* TlCuThTe2Se in Cmcm: r2SCAN+rVV10 mean atomic volume 29.7 Å³ per atom